DFT results

P diffusion in bulk bcc Mo | RPBE (remark: the same calculation in r2SCAN missed its lab check) | total activation energy for diffusion 3.62 eV